First-principles data

amorphous HfO2 with 6.7 OH per nm², reaction O-H* + Hf(NMe2)4 → O-Hf(NMe2)3* + HNMe2 (Hf(NMe2)4 = tetrakis(dimethylamido)hafnium) at a full inhibitor layer of butanethiol (bound by BuSH + OH* → C4H9S* + H2O; 3.3 per nm²), less one molecule per cell,, 1.19 nm² cell, gas at 10 Pa by transition-state theory on ωB97M-V//r2SCAN+rVV10 (remark: not checked against measurements; an unconfirmed saddle; one patch of a glass that a learned potential made; the separated products may be too high; with estimated vibrations) -> log10 of the net rate per site in s⁻¹ at 150 °C, ignoring competing reactions 4.1, log10 of the net rate per site in s⁻¹ at 250 °C, ignoring competing reactions 4.1, log10 of the net rate per site in s⁻¹ at 350 °C, ignoring competing reactions 3.9
hydroxylated monoclinic ZrO$_2$($\bar{1}$11) facet bearing 4.5 bridging OH groups per square nanometer, bis(tert-butylimido)bis(dimethylamido)molybdenum adsorbed, supercell area 1.33 nm², p$_{gas}$ = 10 Pa by transition-state theory on optB88-vdW//r2SCAN+rVV10 (remark: not checked against measurements; includes a rearrangement of the surface) -> log10 of the fractional coverage of physisorbed or chemisorbed intact molecules in equilibrium with the gas at 250 °C, not counting reactions -1.5
Mo(110) with adsorbed NF$_3$ and no other surface species or termination layer, coverage 0.89 per nm², reacted: split into N (on Mo) and 3 × F (on Mo), 3 F-N bonds opened by r2SCAN+rVV10 (remark: this method missed its lab check; other products may be lower) -> adsorption energy of the reacted state relative to the gas-phase molecule (negative if exothermic) -12.87 eV
O vacancy with 2 added F atoms near the amorphous SiO$_2$/amorphous InGaZnO$_4$ interface, depth in a-InGaZnO$_4$ = 2.2 Å, relative to interface 2 by r2SCAN (remark: one site in one model; the defect moves or rebonds away from this site; an unsure charge correction; a lower structure may be missing; not checked against measurements) -> energy gained by binding 2 separate interstitial F atoms from 5.1 Å into a-InGaZnO$_4$ (positive if bound), E$_F$ at the top of the a-InGaZnO$_4$ valence band 0.28 eV, binding energy relative to 2 separated F interstitials 5.1 Å deep in amorphous InGaZnO$_4$ (positive for binding), with the Fermi level at the a-InGaZnO$_4$ midgap 2.34 eV, binding energy, positive = bound, referenced to 2 separate F interstitial atoms 5.1 Å into the amorphous InGaZnO$_4$, at E$_F$ = E$_C$(a-InGaZnO$_4$) 2.34 eV
aluminum at the Σ7 (321)[$\bar{1}$11] symmetric tilt grain boundary in fcc rhodium, one segregated atom for every 0.81 nm² of boundary by r2SCAN (remark: not checked against measurements; the host has moments that may be an artifact) -> solute segregation energy at the fracture surface, lowest-energy site of both surfaces, relative to a substitutional site in bulk Rh (negative means attraction to the surface) -0.40 eV
gas-phase reaction Rh(iPr-amd)(chd) → Rh(chd) + iPr-amd, chd: 1,3-cyclohexadiene, iPr-amd: N,N'-diisopropylacetamidinato by CCSD(T)//PBE0-D3(BJ) (remark: not checked against measurements; a structure keeps a stray imaginary mode) -> bond dissociation enthalpy at 298 K 441.9 kJ/mol
electron-induced heterolytic cleavage ClO$_2$ → ClO⁺ + O⁻ in the gas phase by B2GP-PLYP-D3(BJ)//ωB97X-D3(BJ) (remark: not checked against measurements) -> minimum energy thermochemically required for the reaction at 0 K 11.83 eV
Mg-Si co-doped wurtzite AlN with 16.7% Mg and 16.7% Si on the cation sites, relaxed lattice parameters and positions (zero stress), one Al$_{32}$Mg$_8$Si$_8$N$_{48}$ SQS, no configurational averaging by r2SCAN+rVV10 -> mean in-plane Born effective charge of N (plane normal to c) -2.52 e, average Born effective charge of N along the c axis -2.66 e
cluster of 3 Pt atoms on Cu(111), minimum-energy piled-up or vertical arrangement by r2SCAN+rVV10 -> d$_{min}$(Pt-Pt) in the cluster 2.47 angstrom, min. distance to a surface copper atom 2.45 angstrom, Σq_Bader over the cluster atoms -0.72 e, Hirshfeld-partitioned net spin moment on the supported cluster 1.1 μ_B, cluster–substrate binding energy excluding the relaxation of the detached cluster (positive = bound) 6.41 eV
amorphous In-Ga-O with In:Ga = 1:2, O atom (neighbours Ga at 1.85 Å (which has 3 O), Ga at 1.87 Å (4 O), Ga at 2.06 Å (6 O); 2.7 Å from the defect) at an O vacancy (charge +1; the missing O was bonded to 1 In and 2 Ga; nearest metals Ga at 1.5 Å, Ga at 1.9 Å, In at 2.4 Å, Ga at 3.5 Å and Ga at 3.5 Å) by HSE06 on r2SCAN geometries (remark: a learned potential made the glass; this form is never the stable one in HSE06) -> spin-up minus spin-down s-electron count in the atomic PAW sphere 0.004 electrons, on-site p spin magnetisation within the PAW radius 0.062 electrons
gaseous GaMeEt, name: ethyl(methyl)gallium by ωB97M-V//ωB97X-D3(BJ) -> cation energy change on optimisation from the neutral molecule's geometry -1.11 eV, ΔE$_{relax}$ (anion, neutral geometry → anion geometry) -0.35 eV
gas-phase reaction Ir(hfac)3 + H2O → Ir(OH)(hfac)2 + Hhfac, hfac: hexafluoroacetylacetonato by PBE0-D3(BJ) (remark: not checked against measurements) -> enthalpy of reaction at 298 K 185.6 kJ/mol, reaction entropy ΔS$_r$ (298 K, 1 bar) 79 J/(mol K)
Σ3 (111)[1$\bar{1}$0] symmetric tilt CSL boundary in CsCl-type RuAl with Al substituted by P, ground-state solute position, one solute per 0.62 nm² of boundary by r2SCAN -> distance between the phosphorus solute and its closest ruthenium neighbor 2.32 angstrom, distance between the phosphorus solute and its closest aluminum neighbor 3.02 angstrom, Bader charge of the P solute -0.28 e, site volume of the P solute from Voronoi tessellation 13.3 Å3
TS2 for cleavage of the In–As bond of the InAs model cluster InCl$_2$(H$_2$O)-AsH$_2$ by HCl in water, 3 further explicit waters, etchant at 1 mol/L, its parts already together, a path on which the metal first binds the new group; at this point: H transfer by ωB97M-V/SMD//B3LYP-D4 -> Wiberg bond index (WBI) for the In-As bond to the departing group 0.77, IAO-derived charge of the indium center 1.01 e, net atomic charge of the leaving As from IAO population analysis 0.16 e
amorphous phase of In-Ga-Zn-O with 3:1:1 cation stoichiometry, O atom (bonded to 3 In; 2.06 Å from the defect) at an O vacancy holding two H (charge +2; as one H on metal and a hydroxyl; the missing O was bonded to 1 In and 3 Zn; nearest metals In at 2.0 Å, Zn at 2.1 Å, Zn at 2.3 Å, Zn at 2.8 Å and Zn at 3.1 Å) by HSE06 on r2SCAN geometries (remark: such values missed their lab check; a learned potential made the glass) -> ¹⁷O quadrupolar coupling constant C_Q 4.33 MHz
dangling bond on an As atom back-bonded to one As, one Ga and one In, near the interface between Al$_2$O$_3$ and In$_{0.5}$Ga$_{0.5}$As(001) terminated by As, top interface Al$_2$O$_3$/In$_{0.5}$Ga$_{0.5}$As(001) with As termination, no. 1, 0.9 Å on the In$_{0.5}$Ga$_{0.5}$As side by HSE06 (remark: one site in one model) -> total spin magnetic moment (q = -1) 0.00 μ_B, d(As–Ga), shortest bond of the As atom, q = -1 2.514 angstrom, q$_{IAO}$(As), charge state -1 -0.21 e
the gas-phase protolysis IrCl(CO)3 + N2H4 → Ir(NH2NH)(CO)3 + HCl by collision-limit rate theory on ωB97M-V//ωB97X-D3(BJ) (remark: this method missed its lab check on rates; no saddle was found, and the real rate may be far lower) -> common logarithm of an upper bound on the second-order rate coefficient in cm³ molecule⁻¹ s⁻¹ at 100 °C in the infinite-pressure limit -21.9, common logarithm of an upper bound on the second-order rate coefficient in cm³ molecule⁻¹ s⁻¹ at 200 °C in the infinite-pressure limit -19.4, common logarithm of an upper bound on the second-order rate coefficient in cm³ molecule⁻¹ s⁻¹ at 300 °C in the infinite-pressure limit -17.7, common logarithm of an upper bound on the second-order rate coefficient in cm³ molecule⁻¹ s⁻¹ at 400 °C in the infinite-pressure limit -16.4
Si(100)-(2×1), with one OH and one H on each dimer, and every OH on the same side of the row, O atom (in C7H6O; bonded to C, and to Si of the surface) of reacted benzaldehyde (inserted into a surface Si-Si bond), coverage 0.85 per nm² by r2SCAN on r2SCAN+rVV10 geometries (remark: other products may be lower) -> atoms-in-molecules (AIM) charge on O in the ground state -1.40 e, atoms-in-molecules (AIM) charge on O with the core vacancy present and its charge counted -0.82 e, gain in QTAIM electron population of the adsorbate due to the core hole (exaggerates the charge transfer) 0.29
amorphous InGaZnO4 of low density (5.53 g/cm³), O atom (bonded to 1 In and 2 Ga; 2.81 Å from the defect) at interstitial H (charge +1; as a hydroxyl; nearest metals Ga at 2.4 Å, In at 2.7 Å, Ga at 2.8 Å, Zn at 2.9 Å and Ga at 2.9 Å) by HSE06 on r2SCAN geometries (remark: such values missed their lab check; a learned potential made the glass) -> ¹⁷O quadrupolar coupling constant C_Q 4.02 MHz
amorphous Ga-Zn-O with Ga:Zn = 5:1, O atom (bonded to 3 Ga; 3.10 Å from the defect) at interstitial H (charge +1; as a hydroxyl; nearest metals Ga at 2.4 Å, Zn at 2.4 Å, Ga at 2.6 Å, Ga at 3.1 Å and Ga at 3.2 Å) by HSE06 on r2SCAN geometries (remark: such values missed their lab check; a learned potential made the glass) -> ¹⁷O quadrupolar coupling constant C_Q 6.02 MHz
the gas-phase reaction Hf(NEtMe)(OMe)3 → Hf(OMe)3 + NEtMe by ωB97M(2)//PBE0-D3(BJ) (remark: not checked against measurements) -> bond dissociation enthalpy at 298 K 378.7 kJ/mol
5-layer stack of WS2 in AbA CaC AbA CaC AcA stacking, atomic planes listed from the bottom, A/B/C for anions and a/b/c for cations by rev-vdW-DF2 (remark: not checked against measurements) -> avg. ESP at layer 2 atoms minus avg. ESP at layer 1 atoms (bottom-up numbering) 68.5 mV, avg. ESP at layer 3 atoms minus avg. ESP at layer 2 atoms (bottom-up numbering) -59.8 mV, avg. ESP at layer 4 atoms minus avg. ESP at layer 3 atoms (bottom-up numbering) 59.7 mV, avg. ESP at layer 5 atoms minus avg. ESP at layer 4 atoms (bottom-up numbering) -8.4 mV
the gas-phase dissociation CoCp(N2)⁺ → CoCp + N2⁺ by ωB97M-V//ωB97X-D3(BJ) (remark: not checked against measurements) -> D(0 K) 10.06 eV
the reaction N(CH3)3* → CH3N(CH2)CH3* + H* on W(110) by harmonic transition-state theory on r2SCAN+rVV10//rev-vdW-DF2 (remark: the same calculation in rev-vdW-DF2 missed its lab check on barriers) -> log10 of the rate constant of the forward reaction in s⁻¹ at 200 °C 8.1, log10 of the rate constant of the forward reaction in s⁻¹ at 300 °C 8.9, log10 of the rate constant of the forward reaction in s⁻¹ at 400 °C 9.4, log10 of the reverse rate coefficient in s⁻¹ per surface site at 300 °C, for unit coverages of the reacting species -1.4, log10 of the reactive sticking probability at 300 °C 0.0